Compound  System  Theory  Remark  Result
surface-hydroxylated (0001) α-Al2O3 (areal density of bridging OH = 15.3 nm⁻²)  In atom (in C2H6In; bonded to 2 C, and to 2 O of the surface) of the adsorbed product of the step O-H* + InMe3 → O-InMe2* + CH4, θ = 0.73 nm⁻²  r2SCAN+rVV10  the product may have lower forms  shortest In–C bond length 2.17 Å; distance from In to its farthest bonded C neighbor 2.20 Å; length of the shortest bond from indium to surface oxygen 2.06 Å; maximum In–O bond distance to the substrate 2.28 Å; z coordinate relative to the highest non-hydrogen atom of the slab without adsorbate 1.7 Å
bare monoclinic HfO2(-111)  In atom (bonded to 3 C, and to O of the surface) of intact adsorbed InMe3, coverage 0.76 per nm²  r2SCAN+rVV10  -  shortest In–C bond length 2.16 Å; distance from In to its farthest bonded C neighbor 2.31 Å; In(adsorbate)-O(surface) bond distance 2.16 Å; z coordinate relative to the highest non-hydrogen atom of the slab without adsorbate 2.0 Å